formula	space group	system	theory	remark	result
amorphous form of InGaZnO₄	-	Ga atom (with a share of the trapped electrons; neighbours O at 1.86, 1.86 and 1.94 Å; nearest metal Ga at 2.46 Å; 3.51 Å from the defect) at an O vacancy holding one H (charge -1; as H on metal; the missing O was bonded to 2 In and 2 Zn; nearest metals In at 2.0 Å, Zn at 2.0 Å, In at 2.5 Å, Zn at 2.8 Å and Ga at 3.6 Å)	HSE06 on r²SCAN geometries	such values missed their lab check; a learned potential made the glass; it may ionize in a larger cell; metals trap two of the electrons, and in HSE06 such forms are almost never as stable as charge +1; the sign means little, as η is near 1	gallium-71 quadrupolar coupling C_Q -20.6 MHz; EFG tensor asymmetry 0.86
gas-phase metathesis of Zn(CH₃)₂ with SiH₃N(CH₃)₂ to form Zn(N(CH₃)₂)(CH₃) and SiH₃CH₃	-	-	PW6B95-D3(BJ)//ωB97X-D3(BJ)	not checked against measurements	ΔH_rxn at 298 K 22.1 kJ mol⁻¹
GaAs (F-43m) with Cd on 1.56% of the Ga sites (3.4×10²⁰ cm⁻³)	-	periodic array of neutral dopants, at the undoped r2SCAN lattice, no spin-orbit coupling	DFT-r2SCAN	the same calculation in HSE06 missed its lab check	increase in the optical gap ΔEg,opt 0.234 eV; m*h,opt 0.418 m₀; bare plasma frequency ωp 1.06 eV
silicon (100)-(2×1) surface in which every dimer carries one OH group and one hydrogen atom (OH always on the same side of the row)	-	reaction O-[C3H9Si]* + MoO2Cl2 → O-MoOCl2(O[C3H9Si])* at a full inhibitor layer of (dimethylamino)trimethylsilane (bound by SiMe3(NMe2) + H* → SiC3H9* + C2H7N; 3.4 per nm²), 1.18 nm² supercell, gas pressure 10 Pa	transition-state theory on HSE06-D3(BJ)//r²SCAN+rVV10	not checked against measurements; the product can fall back, so it assumes a further step that takes 1 s; with estimated vibrations	common logarithm of the net per-site reaction rate in s⁻¹ at 250 °C, competition from other reactions ignored -22.5; common logarithm of the net per-site reaction rate in s⁻¹ at 400 °C, competition from other reactions ignored -18.0; common logarithm of the net per-site reaction rate in s⁻¹ at 550 °C, competition from other reactions ignored -17.0
tetragonal CuAl₂	I4/mcm, no. 140	aluminum-site platinum	optB86b-vdW on r²SCAN geometries	not checked against measurements	dissolution energy of Pt with elemental bulk Pt and Al as reference states -0.71 eV
self-trapped holes (a peroxide at charge +2) in amorphous In-Ga-Zn oxide (In:Ga:Zn = 2:3:1)	-	on atoms within a few Å of an O site at the top of the valence band, originally bonded to Zn at 1.90 Å, Zn at 1.92 Å, In at 2.07 Å, Fermi level at the conduction band minimum, against the perfect film	DFT-HSE06	a learned potential made the glass; not checked against measurements, and a related check on crystals missed; one site in one model	formation energy at charge +2 3.26 eV
the reaction Al(CH3)2Cl2* → Al(CH3)Cl2* + CH3* on Al/Rh-terminated RhAl(110)	-	-	r²SCAN+rVV10//rev-vdW-DF2	the same calculation in rev-vdW-DF2 missed its lab check	forward barrier Ea,fwd, referenced to the adsorbed reactant 0.02 eV
gaseous GeF4(OMe2)	-	name: (dimethyl ether)tetrafluorogermanium	ωB97M-V without VV10//ωB97X-D3(BJ)	-	electric dipole moment 5.63 D
alpha-Al2O3	R-3c	P on Al's site, net spin 0 μB at charge -2 and 1 μB at charge -3	DFT-HSE06	one charge is never the lowest (negative U); such values missed their lab check	structural relaxation energy of the q = -2 state from the atomic positions of the q = -3 state 2.13 eV; HR factor, q = -2, starting at the q = -3 geometry 45; effective phonon energy ħΩ in charge state -2, along the -2/-3 configuration coordinate 42 meV; effective phonon energy ħΩ in charge state -3, along the -2/-3 configuration coordinate 44 meV; photoluminescence linewidth at 0 K for recombination of a valence-band hole with the defect in charge state -3 0.75 eV
dicobalt hexacarbonyl tert-butylacetylene adsorbed on bare Ru(0001)	-	associative (non-dissociative) adsorption at 0.63 nm⁻²	vdW-DF2	the same calculation in r2SCAN+rVV10 missed its lab check; partly dissociated, with a bond stretched by over 18%	adsorption energy (negative if bound) -2.52 eV
clean TiN(100)	-	WCl5 adsorbed on a full inhibitor layer of acetylacetone (enol) (bound by Hacac → C5H7O2* + ½ H2; 3.4 per nm²), less one molecule per cell,, 1.78 nm² supercell	transition-state theory on rev-vdW-DF2//r²SCAN+rVV10	not checked against measurements; with estimated vibrations	Ea(molecular desorption, 400 °C) in the Arrhenius rate law 2.20 eV; log10 of the molecular desorption rate constant in s⁻¹ at 250 °C -1.7; log10 of the molecular desorption rate constant in s⁻¹ at 400 °C 3.1; log10 of the molecular desorption rate constant in s⁻¹ at 550 °C 6.1
reaction Mo(EtCp)* → Mo(cyclo[C(CH2CH2)CHCHCHCH])* + H* on Mo(110)	-	-	harmonic transition-state theory on r²SCAN+rVV10//rev-vdW-DF2	the same calculation in rev-vdW-DF2 missed its lab check on barriers	log10 of the rate constant of the forward reaction in s⁻¹ at 200 °C 6.1; log10 of the rate constant of the forward reaction in s⁻¹ at 300 °C 7.2; log10 of the rate constant of the forward reaction in s⁻¹ at 400 °C 8.0; 300 °C reverse rate constant per site at unit coverages, log10(k/s⁻¹) 1.7
the aqueous conversion of [Ga(C2H8N2)(OH)(H2O)3]²⁺ (octahedral, singlet, ligand bound by 2 amine N) to [Ga(C2H8N2)(OH)(H2O)2]²⁺ (trigonal bipyramidal, singlet, ligand bound by 2 amine N)	-	balanced by liquid water; ligand, in any protonation state: ethylenediamine	LC-ωPBE-D3(BJ)/SMD//B3LYP-D4 with no outer waters	not checked against measurements	ΔG° at 25 °C 8.2 kJ mol⁻¹
Ruddlesden-Popper Sr₂TiO₄ with 1 Sr replaced by K and 1 Ti replaced by Ta per 4 formula units	-	zero-stress geometry, most favorable configuration found, SG Pmm2	r²SCAN+rVV10	not checked against measurements	ECoN(K) 8.7; largest potassium shift from the ideal position 0.13 Å; mean distance between titanium and its coordinating neighbours 1.953 Å; shortest Ti bond length 1.883 Å; ECoN(Ti) 5.9; largest titanium shift from the ideal position 0.05 Å
thermal ALD of Ni2Si on Ni-terminated δ-Ni2Si(100) (axes b < a < c) from NiCp2, then SiCl4, then H2	-	doses: 10 Pa for 2 s then 100 Pa for 10 s then 100 Pa for 10 s, with 5 s purges	a mean-field microkinetic model on rev-vdW-DF2 (worse than guessing on published processes)	this model missed its lab check; the model has no sink for the precursor's carbon, so any that stays limits growth; self-limited growth; the amount may depend on the film's assumed reach	net Ni GPC at 300 °C 2.1 atoms/nm²; net Si GPC at 300 °C 1.0 atoms/nm²; net Ni GPC at 400 °C 1.8 atoms/nm²; net Si GPC at 400 °C 0.88 atoms/nm²
orthorhombic TiSi₂	Fddd, no. 70	random distribution of Ti on the Si sublattice, 6.2 defects per 100 lattice sites, i.e. 9% of the Si sublattice, static lattice, directionally averaged	PBEsol + Kubo-Greenwood	not checked against measurements	residual electrical resistivity 128 uOhm cm; specific residual resistivity of the defects ρ0/c 21 μΩ cm per % of sites
amorphous In-Zn oxide (In:Zn = 1:3)	-	In atom (bonded to 6 O at 2.12 to 2.30 Å) (the higher in coupling of 2 such), defect-free, quenched sample 3	LAK on r²SCAN geometries	such values missed their lab check, which had only other elements; a learned potential made the glass	¹¹⁵In NQCC (C_Q) 157 MHz
Nb(110) with 0.8 Cl per nm² on its terrace	-	etch step *NbCl4 + *Cl → NbCl5(g) (the Nb is an adatom, and takes Cl from the terrace), 1.23 nm² cell	r²SCAN+rVV10	not checked against measurements; its electronic state is in doubt	reaction energy to the adsorbed product in its most stable configuration found 0.76 eV; desorption energy of the gaseous product from its lowest adsorbed form found 6.92 eV
XeF₂* on rutile TiO₂(110) chlorinated with 2.6 on-top and 2.6 bridging Cl per nm²	-	associative (non-dissociative) adsorption at 0.87 nm⁻²	r²SCAN+rVV10	not checked against measurements; depends on the slab's thickness; at best metastable, as a reacted form is lower in r2SCAN+rVV10	adsorption energy (negative if bound) -1.09 eV
cubic Cu	Fm3̄m, no. 225	substitutional-interstitial Cl-H pair (Cl on the Cu site), 4.03 Å pair in a 108-site cell, 1 host atom common to both first shells, H–Cu coordination number 6	PBEsol on rescaled r²SCAN geometries	not checked against measurements	binding energy Eb (positive values indicate an attractive interaction) -0.035 eV
W (110), bare	-	reaction [C5H7O2]* + MoCl5 → Cl* + [C5H7O2]MoCl4* at a full inhibitor layer of acetylacetone (enol) (bound by Hacac → C5H7O2* + ½ H2; 2.7 per nm²), 1.48 nm² supercell, gas pressure 10 Pa	transition-state theory on rev-vdW-DF2//r²SCAN+rVV10	not checked against measurements; a lower path may exist; from a constrained structure, not a true saddle; other bonds change too; the product can fall back, so it assumes a further step that takes 1 s; the top may be a constrained point on the way into the layer; with estimated vibrations	common logarithm of the net per-site reaction rate in s⁻¹ at 250 °C, competition from other reactions ignored -1.3; common logarithm of the net per-site reaction rate in s⁻¹ at 400 °C, competition from other reactions ignored -4.1; common logarithm of the net per-site reaction rate in s⁻¹ at 550 °C, competition from other reactions ignored -5.8
post-abstraction complex for RhCl(PF₃)₂ + SiH₃ → Rh(PF₃)₂ + SiH₃Cl (gas phase)	-	2S+1 = 2	ωB97M-V//ωB97X-D3(BJ)	not checked against measurements	enthalpy relative to the separated reactants at 298 K -188.7 kJ mol⁻¹
amorphous In-Ga-Zn oxide (In:Ga:Zn = 2:1:1)	-	O atom (bonded to 2 In, 1 Ga and 1 Zn; 2.97 Å from the defect) at an O vacancy holding two H (charge +2; as one H on metal and a hydroxyl; the missing O was bonded to 3 In and 1 Zn; nearest metals Zn at 1.8 Å, In at 2.1 Å, In at 2.4 Å, In at 2.4 Å and Ga at 3.8 Å)	HSE06 on r²SCAN geometries	such values missed their lab check; a learned potential made the glass	nuclear quadrupole coupling constant C_Q of ¹⁷O -2.07 MHz
4H-SiC	P63mc	interstitial Si, 4H polytype, charge +3, spin 1/2, about C3v symmetry	PBEsol on HSE06 geometries	this charge is never the stable one	total spin population on the C atoms 0.41 electrons; total spin population on the Si atoms 0.59 electrons
WSi₂ film grown by thermal ALD from successive WOCl₄, SiCl₄ and H₂ exposures, in that order, on Si-terminated tetragonal-phase WSi₂(112)	-	doses: 10 Pa for 2 s then 100 Pa for 10 s then 100 Pa for 10 s, with 5 s purges	a mean-field microkinetic model on rev-vdW-DF2 (worse than guessing on published processes)	this model missed its lab check; some by-products' volatility is assumed; saturation is unsure, as dense layers rebuild the surface; etching; that may be false, as this functional puts deposition too far uphill; etching may be this functional's error	net Si GPC at 400 °C -2.1 atoms/nm²; net W GPC at 400 °C -1.1 atoms/nm²
isolated slab with 2 metal-atom layers built from bulk ferroelectric Pca21 HfO₂ in the (001) orientation	-	polar axis along c, 2 H₂O adsorbed on each surface and 1 H⁺ transferred from the positive to the negative surface per 26 Å² cell	r²SCAN+rVV10	not checked against measurements	average M–O_2c bond length on the positive polar face 2.01 Å; average Bader charge of 2-fold coordinated O on the positive polar surface -1.29 e; average cation–OH bond length for 2-fold coordinated OH on the positive polar surface 2.16 Å; ⟨q_Bader⟩ for OH coordinated by 2 cations on the positive polar face -0.68 e
cleavage of the Si–N bond by aqueous F⁻ in the Si(OH)₃-NHCH₃ cluster model of SiCN	-	plus 3 explicit H2O, etchant conc. 1 M, proceeding associatively	LC-ωPBE-D3(BJ)/SMD//B3LYP-D4	this method missed its lab check	Gibbs free energy of association of the separated reactants into the reactant complex at 25 °C 30.0 kJ mol⁻¹; G_rel of the 1st TS (forming Si–F bond, 25 °C, zero at separated reactants) 47.6 kJ mol⁻¹; ΔG of the first intermediate (adduct) vs. separated reactants at 25 °C 45.0 kJ mol⁻¹; relative free energy of the second transition structure (H transfer) at 25 °C, with the sum of the isolated reactants set to zero 46.2 kJ mol⁻¹; second-intermediate free energy referenced to the free reactants (adduct, 25 °C) 25.6 kJ mol⁻¹; G_rel of the 3rd TS (H transfer, T = 25 °C, zero at separated reactants) 27.8 kJ mol⁻¹
atomic Cl adlayer on Al-terminated Al₃Ti(110)	-	surface cell area 1.4 nm²	RPBE//rev-vdW-DF2	not checked against measurements; the surface itself rearranges; may be far too high, as forms that rebuild the surface were set aside	mean formation energy per adsorbate at 10.0 per nm², against Cl₂(g) -1.75 eV; mean formation energy per adsorbate at 11.4 per nm², against Cl₂(g) -1.59 eV; mean formation energy per adsorbate at 12.9 per nm², against Cl₂(g) -1.46 eV
Ir(111), with a quarter layer of O in fcc hollows (2×2), after adsorbing 15.7 Cl per nm²	-	1.02 nm² surface cell	RPBE//r²SCAN+rVV10	a rebuilt layer, which a real surface needn't reach; r2SCAN+rVV10 missed its lab check on level shifts	WF 6.78 eV; work function change upon surface modification 1.35 eV
gas-phase reaction Al(CH3CH(CH3)O)I2 → Al(CH3CHO)I2 + CH3	-	-	a collision-limit estimate on ωB97M(2)//PBE0-D3(BJ) with Lindemann falloff	not checked against measurements	log10 of the upper limit to the rate constant in s⁻¹ at 300 °C in 100 Pa of N₂ -14.7
hydrolysis of the Si–O bond in the SiO₂ cluster model Si(OH)₃-OSi(OH)₃ by H2O in aqueous solution	-	no further explicit waters, etchant at 1 mol/L, associative path	ωB97M-V/SMD//B3LYP-D4	this method missed its lab check	electronic energy ΔE of the prereaction complex referenced to the free reactants -32.0 kJ mol⁻¹; electronic energy change from the separated reactants to the first transition state (forming the Si-O bond) 51.9 kJ mol⁻¹; electronic energy ΔE of the addition intermediate referenced to the free reactants 45.3 kJ mol⁻¹; electronic energy ΔEel of the second TS (H transfer with rupture of the Si–O bond) referenced to the infinitely separated reactants 97.3 kJ mol⁻¹; electronic energy ΔE of the product complex referenced to the free reactants -14.3 kJ mol⁻¹
gas-phase dissociation MoCl4(NEtMe) → MoCl3(NEtMe) + Cl	-	-	B2GP-PLYP-D3(BJ)//ωB97X-D3(BJ)	not checked against measurements	BDE at 0 K 2.48 eV